Computed values

| compound | space group | functional | remark | highest Γ-point phonon frequency [cm-1] |
|---|---|---|---|---|
| BaMnWO6 | P312 | SevenNet-l3i5 (machine-learned potential) | without LO-TO splitting | 739 |